r2SCAN+rVV10 predicts that an Au(111)/Pb-ended PbTiO3(100) (tetragonal perovskite structure) stack has a spacing of 2.88 Å.